Simulation summary

AgNiPd3Se4 (P21) was studied in r2SCAN, where its cell volume per atom equals 18.2 Å³/atom.
CaGa2Si2 (P-3m1) (no spin) was studied in r2SCAN, where its cell volume per atom equals 20.9 Å³/atom.
Within r2SCAN+rVV10, Zn2S3 (I41/amd) is found to have a cell volume per atom of 20.9 Å³/atom.
Zr6SnSi2 (P4/mbm) was studied in r2SCAN, where its cell volume per atom equals 20.5 Å³/atom.
MoMn2C (C2/c) was studied in r2SCAN, where its cell volume per atom equals 12.1 Å³/atom.
Cd3TeO5 (P21/c) was studied in r2SCAN+rVV10, where its cell volume per atom equals 14.2 Å³/atom.
Within r2SCAN, LiMgGaAlPbBi (Pm) is found to have a cell volume per atom of 24.1 Å³/atom.
Hf2Fe9Ge4Si2 (R-3m) was studied in r2SCAN, where its cell volume per atom equals 13.4 Å³/atom.
Within r2SCAN, Hf2TaMoMn5 (R-3m) is found to have a cell volume per atom of 15.4 Å³/atom.
Ti4In3B2 (P63/mmc) was studied in r2SCAN, where its cell volume per atom equals 17.4 Å³/atom.
ZnTi2Te4 (C2/m) was studied in r2SCAN, where its cell volume per atom equals 25.4 Å³/atom.
Ca2La3Ge5 (C2/m) was studied in r2SCAN, where its cell volume per atom equals 26.0 Å³/atom.
MoCrB4 (P3m1) was studied in r2SCAN, where its cell volume per atom equals 8.5 Å³/atom.
Within r2SCAN, Sr3YScAs4 (Pnma) is found to have a cell volume per atom of 29.5 Å³/atom.
Within r2SCAN, Mn4Co4Ge7 (I4/mmm) is found to have a cell volume per atom of 13.7 Å³/atom.
Within r2SCAN, Li2Sc3P3S (P3m1) is found to have a cell volume per atom of 17.5 Å³/atom.